WHfSTe3, neutral Te-on-S antisite in a sheet, 36-atom cell, from the pure elements by GGA-PBEsol → formation energy 1.38 eV